We ran PBE on Ta7WC6Si2 (Cm) (uniaxial [001] strain of +1.6%) and found that its electronic density of states near the Fermi level (within about 0.4 eV) is 0.394 states/eV per atom, its total energy per atom referenced to zero strain is 1.644 meV/atom and its σ (uniaxial, tension positive) is 2.420 GPa.